compound; case; method; remark; Fermi contact term for ⁶⁹Ga [MHz]; dipolar hyperfine coupling T(⁶⁹Ga) (A∥ = A_iso + 2T) [MHz]
GaN; copper atom occupying a gallium lattice site, charge -1, spin 1/2, about Cs symmetry, nucleus: Ga with 4 N at 1.92 to 1.96 Å, 3.17 Å from the atom with the most spin, mean of 3 alike; r²SCAN on HSE06 geometries; "the isotropic part lacks core polarization; in a test radical the isotropic part was over 25% off the all-electron value"; 14.1; 2.89